{"compound": "amorphous In2O3", "system": "O atom (bonded to 4 In at 2.09 to 2.26 Å), quenched sample no. 6, free of defects", "method": "r2SCAN with semicore states", "remark": "such values missed their lab check; a learned potential made the glass", "C_Q(¹⁷O) [MHz]": 2.15}
{"compound": "a-InGaZnO (In:Ga:Zn = 4:1:1)", "system": "O atom (bonded to 2 In, 1 Ga and 1 Zn; 3.07 Å from the defect) at an O vacancy holding two H (charge +2; as one H on metal and a hydroxyl; the missing O was bonded to 3 In; nearest metals In at 2.1 Å, In at 2.1 Å, In at 2.2 Å, In at 3.0 Å and In at 3.5 Å)", "method": "r²SCAN", "remark": "such values missed their lab check; a learned potential made the glass; the structure isn't a minimum in HSE06; the sign means little, as η is near 1", "C_Q(¹⁷O) [MHz]": 2.74, "electric-field-gradient (EFG) asymmetry η": 0.96}
{"compound": "amorphous gallium zinc oxide with an atomic Ga:Zn ratio of 1:5", "system": "O atom (bonded to 1 Ga and 2 Zn; 2.75 Å from the defect) at an O vacancy holding one H (charge -1; as H on metal; the missing O was bonded to 4 Zn; nearest metals Zn at 1.6 Å, Zn at 1.8 Å, Zn at 2.1 Å, Zn at 2.3 Å and Zn at 3.1 Å)", "method": "HSE06 on r2SCAN geometries", "remark": "such values missed their lab check; a learned potential made the glass; it may ionize in a larger cell; metals trap two of the electrons, and in HSE06 such forms are almost never as stable as charge +1; the sign means little, as η is near 1", "C_Q(¹⁷O) [MHz]": 3.61}
{"compound": "amorphous indium zinc oxide with an atomic In:Zn ratio of 2:1", "system": "O atom (bonded to 2 In and 2 Zn; 2.70 Å from the defect) at two interstitial H from a split H2 (charge 0; as one H on metal and a hydroxyl; the metals nearest to either H are Zn at 1.6 Å, Zn at 2.4 Å, In at 2.5 Å, Zn at 2.6 Å and In at 2.7 Å)", "method": "LAK on r2SCAN geometries", "remark": "such values missed their lab check; a learned potential made the glass", "C_Q(¹⁷O) [MHz]": 3.07}
{"compound": "amorphous InGaZnO4", "system": "O atom (bonded to 3 In and 1 Ga; 3.87 Å from the defect) at interstitial H (charge +1; as a hydroxyl; nearest metals In at 2.5 Å, Zn at 2.5 Å, Zn at 2.5 Å, Ga at 2.8 Å and Zn at 3.1 Å)", "method": "r²SCAN", "remark": "such values missed their lab check; a learned potential made the glass", "C_Q(¹⁷O) [MHz]": 1.86, "electric-field-gradient (EFG) asymmetry η": 0.72}
{"compound": "amorphous In-Ga-Zn oxide (In:Ga:Zn = 2:1:2)", "system": "O atom (bonded to 2 In and 1 Zn at 2.01 to 2.10 Å), defect-free, quenched sample 6", "method": "r2SCAN with semicore states", "remark": "such values missed their lab check; a learned potential made the glass; the sign means little, as η is near 1", "C_Q(¹⁷O) [MHz]": -4.36}
{"compound": "amorphous indium gallium oxide with an atomic In:Ga ratio of 2:1", "system": "O atom (bonded to 3 In and 1 Ga; 3.83 Å from the defect) at an O vacancy holding one H (charge -1; as H on metal; the missing O was bonded to 2 In and 1 Ga; nearest metals Ga at 1.8 Å, In at 2.0 Å, In at 2.4 Å, In at 3.4 Å and In at 3.5 Å)", "method": "LAK on r2SCAN geometries", "remark": "such values missed their lab check; a learned potential made the glass; it may ionize in a larger cell; metals trap two of the electrons, and in HSE06 such forms are almost never as stable as charge +1; includes a lasting rearrangement of the glass", "C_Q(¹⁷O) [MHz]": -3.48}
{"compound": "amorphous indium gallium oxide with an atomic In:Ga ratio of 1:5", "system": "O atom (bonded to 1 In and 2 Ga; 3.36 Å from the defect) at interstitial H (charge -1; as H on metal; nearest metals Ga at 1.5 Å, Ga at 3.0 Å, Ga at 3.0 Å, Ga at 3.2 Å and Ga at 3.3 Å)", "method": "r²SCAN", "remark": "such values missed their lab check; a learned potential made the glass; usually not the lowest form at this charge", "C_Q(¹⁷O) [MHz]": 5.19, "electric-field-gradient (EFG) asymmetry η": 0.71}